DFT results

optB88-vdW gives the Mg-Pt-Ag-Ga compound MgPtAgGa in #216 (2 GPa) a density of electronic states g(E) within roughly 0.2 eV on either side of the Fermi level of 0.327 states/eV per atom and a mean Fermi velocity ⟨vF⟩ of 9.935 10⁵ m/s.
DFT (LDA) predicts that europium aluminum silicide (EuAl2Si2) in #164 (under uniaxial strain of +1.5% in the [0001] direction) (remark: doubtful) has a density of electronic states g(E) within roughly 0.2 eV on either side of the Fermi level of 0.212 states/eV per atom and a spin polarisation of the electronic states near the Fermi level of 31.60 %.